Calculated properties

hydroxylated α-Al2O3(1-102) surface with 4.1 terminal and 4.1 bridging OH groups per nm², S atom (in C2H5S; bonded to C, and to Al of the surface; accepting 2 H bonds from O) of reacted EtSH (split into C2H5S (on Al) and H (on O)), θ = 0.82 nm⁻² / HSE06 ΔSCF on r²SCAN+rVV10 geometries (remark: its lab check passed, but had no case like this; other products may be lower) / BE(S 2p3/2) relative to E_vac of the surface prior to adsorption (single-line experimental calibration) 166.80 eV
zinc-blende ZnS(110) with mixed molecular and dissociated H2S, one per top Zn, one third as SH and H, surface S atom (bonded to 2 H; donating an H bond to S; 1.6 Å above the adsorbate-free surface's top heavy atom) beside reacted aniline (bonded to the surface, from which H2S came loose), θ = 0.82 nm⁻² / HSE06 ΔSCF on r²SCAN+rVV10 geometries (remark: its lab check passed, but had no case like this; the surface is metastable, as it has a lower form; other products may be lower) / BE(S 2p3/2) relative to E_vac of the surface prior to adsorption (single-line experimental calibration) 168.27 eV / S 2p3/2 relative binding energy (substrate line set to zero) 1.90 eV